DFT results

formula  case  functional  remark  result
solid In(C9H15N2)(Me)2 (C9H15N2 has SMILES CC(C)(C)NCc1ccc[n-]1)  molecular crystal, space group P21/c, 4 formula units per primitive cell, hypothetical packing copied from the Al analogue  r2SCAN-D4//rev-vdW-DF2  the same calculation in rev-vdW-DF2 missed its lab check on differences between like compounds; the real compound may be bridged, and far less volatile  electronic energy change on sublimation (no vibrational terms) 111.0 kJ/mol; heat of sublimation at 298 K (approximated as static energy − 2RT) 106.0 kJ/mol; dispersion component (D4) of the static energy of sublimation 58.2 kJ/mol
the sublimation 1/2 Al2I6(s) → AlI3(g)  molecular crystal, space group P21/c, 2 formula units per primitive cell  PBE0-D4//rev-vdW-DF2  the same calculation in rev-vdW-DF2 missed its lab check on differences between like compounds  electronic energy change on sublimation (no vibrational terms) 130.3 kJ/mol; ΔH_subl at T = 298 K 125.5 kJ/mol
sublimation Ag2(C10H19N2)2(s) → Ag2(C10H19N2)2(g) (C10H19N2 has SMILES CC(C)(C)N=C1CCC(C)(C)[N-]1)  molecular crystal, space group P21/c, 2 formula units per primitive cell  rev-vdW-DF2  this method missed its lab check on differences between like compounds; this functional's sublimation energies depend on the pseudopotentials  electronic energy change on sublimation (no vibrational terms) 159.6 kJ/mol; heat of sublimation at 298 K (approximated as static energy − 2RT) 154.6 kJ/mol; rigid-molecule static sublimation energy (in-crystal molecular geometry) 162.6 kJ/mol; conformational energy change from the in-crystal to the relaxed gas-phase geometry -3.1 kJ/mol
solid Si8H8O12 (SMILES O1[SiH]2O[SiH]3O[SiH]4O[SiH]1O[SiH]1O[SiH](O2)O[SiH](O3)O[SiH](O4)O1)  molecular crystal, space group R-3, 1 formula unit per primitive cell  r2SCAN-D4//rev-vdW-DF2  the same calculation in rev-vdW-DF2 missed its lab check on differences between like compounds  electronic energy change on sublimation (no vibrational terms) 122.7 kJ/mol; ΔH_subl at T = 298 K 117.3 kJ/mol; dispersion component (D4) of the static energy of sublimation 87.8 kJ/mol
solid IrF6  molecular crystal, space group Pnma, 4 formula units per primitive cell  r2SCAN+rVV10//rev-vdW-DF2  the same calculation in rev-vdW-DF2 missed its lab check on differences between like compounds  electronic energy change on sublimation (no vibrational terms) 54.8 kJ/mol; ΔH_subl at T = 298 K 49.7 kJ/mol
solid W(C8H10)(CO)3 (C8H10 has SMILES Cc1cccc(C)c1)  molecular crystal, space group P21/m, 2 formula units per primitive cell, hypothetical packing copied from the Cr analogue  rev-vdW-DF2  this method missed its lab check on differences between like compounds; this functional's sublimation energies depend on the pseudopotentials  electronic energy change on sublimation (no vibrational terms) 113.8 kJ/mol; ΔH_subl at T = 298 K 107.9 kJ/mol; rigid-molecule static sublimation energy (in-crystal molecular geometry) 117.4 kJ/mol; conformational energy change from the in-crystal to the relaxed gas-phase geometry -3.6 kJ/mol
solid Ga(C17H30N3)(Me)2 (C17H30N3 has SMILES C1CCC(N=C([N-]C2CCCCC2)N2CCCC2)CC1)  molecular crystal, space group Pbcn, 4 formula units per primitive cell, hypothetical packing copied from the Al analogue  rev-vdW-DF2  this method missed its lab check on differences between like compounds; this functional's sublimation energies depend on the pseudopotentials  electronic energy change on sublimation (no vibrational terms) 144.0 kJ/mol; heat of sublimation at 298 K (approximated as static energy − 2RT) 139.0 kJ/mol; rigid-molecule static sublimation energy (in-crystal molecular geometry) 152.5 kJ/mol; conformational energy change from the in-crystal to the relaxed gas-phase geometry -8.5 kJ/mol
solid Ti(C11H19NSi)Cl2 (C11H19NSi has SMILES CC(C)(C)[N-][Si](C)(C)c1ccc[cH-]1)  molecular crystal, space group P-1, 2 formula units per primitive cell, an ordered model of a disordered crystal  r2SCAN+rVV10//rev-vdW-DF2  the same calculation in rev-vdW-DF2 missed its lab check on differences between like compounds  electronic energy change on sublimation (no vibrational terms) 107.6 kJ/mol; heat of sublimation at 298 K (approximated as static energy − 2RT) 102.6 kJ/mol
sublimation Ga2(C6H14NO)2(Me)4(s) → Ga2(C6H14NO)2(Me)4(g) (C6H14NO has SMILES CNCC(C)(C)C[O-])  molecular crystal, space group P21/c, 2 formula units per primitive cell, hypothetical packing copied from the Al analogue  rev-vdW-DF2  this method missed its lab check on differences between like compounds; this functional's sublimation energies depend on the pseudopotentials  electronic energy change on sublimation (no vibrational terms) 135.8 kJ/mol; heat of sublimation at 298 K (approximated as static energy − 2RT) 130.8 kJ/mol; rigid-molecule static sublimation energy (in-crystal molecular geometry) 142.7 kJ/mol; conformational energy change from the in-crystal to the relaxed gas-phase geometry -6.9 kJ/mol
sublimation Rh2(C8H10F3N2)4(s) → Rh2(C8H10F3N2)4(g) (C8H10F3N2 has SMILES CC(C)(C)c1cc(C(F)(F)F)[n-]n1)  molecular crystal, space group I41/a, 2 formula units per primitive cell, an ordered model of a disordered crystal  rev-vdW-DF2  this method missed its lab check on differences between like compounds; this functional's sublimation energies depend on the pseudopotentials  electronic energy change on sublimation (no vibrational terms) 185.2 kJ/mol; heat of sublimation at 298 K (approximated as static energy − 2RT) 180.2 kJ/mol; rigid-molecule static sublimation energy (in-crystal molecular geometry) 190.2 kJ/mol; conformational energy change from the in-crystal to the relaxed gas-phase geometry -5.1 kJ/mol
solid Hf(C8H8F3)2Cl2 (C8H8F3 has SMILES FC(F)(F)CC[c-]1cccc1)  molecular crystal, space group C2/c, 2 formula units per primitive cell, hypothetical packing copied from the Zr analogue  PBE0-D4//rev-vdW-DF2  the same calculation in rev-vdW-DF2 missed its lab check on differences between like compounds  electronic energy change on sublimation (no vibrational terms) 137.0 kJ/mol; heat of sublimation at 298 K (approximated as static energy − 2RT) 132.0 kJ/mol; dispersion component (D4) of the static energy of sublimation 115.5 kJ/mol
sublimation 1/2 In2(C7H10F6NO2)2(Me)4(s) → InC9F6H16NO2(g) (C7H10F6NO2 has SMILES COCCNCC([O-])(C(F)(F)F)C(F)(F)F)  molecular crystal, space group P21/c, 2 formula units per primitive cell  PBE0-D4//rev-vdW-DF2  the same calculation in rev-vdW-DF2 missed its lab check on differences between like compounds  electronic energy change on sublimation (no vibrational terms) 120.4 kJ/mol; ΔH_subl at T = 298 K 113.2 kJ/mol